Calculated properties

| Formula | Symmetry | Case | Theory | Remark | Result | observed |
|---|---|---|---|---|---|---|
| NiCu₄ | No. 166 | ε_[0001] = +2.4%, uniaxial | AM05 | - | calculated band gap 0.00 eV | unstrained Cu0.8Ni0.2 (alloy): band gap = 0 eV (metallic, no gap) |
| TaNbN₂ | No. 12 | ε_[100] = -0.8%, uniaxial | CHGNet 0.3.0 (machine-learned potential) | - | volume 11.0 Å³ per atom | - |
| CoO (cobalt monoxide) | No. 160 | - | PBEsol | doubtful: the cell's symmetry or starting geometry may have kept it from a lower structure | net moment 0.00 μB per atom | - |
| Ga₂AlSbAs₂ | No. 8 | - | GW (G0W0 from PBE) | - | calculated smallest direct gap 1.334 eV | - |
| SC16 gallium(III) arsenide | - | - | r2SCAN | - | Vickers hardness (empirical estimate) 7.935 GPa; longitudinal speed of sound in a polycrystal 4.967 km/s; transverse speed of sound in a polycrystal 3.038 km/s; elastic Debye temperature 361.4 K | GaAs (F-43m): Knoop hardness = 750 kgf/mm², or 7.35 GPa (50 g load), longitudinal speed of sound = 5.2 km/s (293 K), transverse speed of sound = 3.35 km/s (300 K); GaAs (cubic, F-43m): Debye temperature = 344 K |
| trirutile magnesium tantalate | - | at 16 gigapascals | PBEsol | - | mean electron mass 1.31 electron masses | - |
| PtSb | P63/mmc | on the lattice of NiSb | r2SCAN | - | density of states within about 0.2 eV of the Fermi level 0.301 states/eV per atom; mean Fermi velocity 8.957 10⁵ m/s | - |
| Al₄PAs₃ | No. 6 | - | PBE+D3(BJ) | - | energy of formation -0.47 eV per atom | - |
| In₂Ga₈As₅Sb₅ | No. 8 | ε_biax = -2% in the (001) plane | PBEsol | - | mean in-plane stress, positive in tension -2.272 GPa | - |
| Co2Pd2GeSi3 | Pm | - | PBEsol | - | mean distance from the Pd site to its 10 nearest neighbours 2.630 Å | - |
| orthorhombic strontium stannate | No. 62 | uniaxial strain ∥ [010]: +2%, transverse dimensions constant | revPBE+D3(BJ) | - | mean electron mass 0.40 electron masses | - |
| WMoN₂ | No. 164 | - | PBE | - | lattice constant a 2.856 Å; lattice constant c 5.754 Å; density 12.57 g/cm³; mean distance to the nearest neighbour 2.186 Å | - |
| TiMoS2Te2 | P3m1 | - | PBE+D3(BJ) | - | density of states within about 0.2 eV of the Fermi level 0.426 states/eV per atom | - |
| TaNbP₂ | No. 44 | - | r2SCAN | - | volume 15.8 Å³ per atom | - |
| Hg4S2SeTe | P3m1 | P3m1 order with 10% unlike pairs | PBE+D3 | - | energy relative to the P3m1 order with 20% unlike pairs -0.081 meV/atom | - |
| SnSi₄Ge₅ | No. 119 | - | SevenNet-0 (machine-learned potential) | - | volume 23.2 Å³ per atom | - |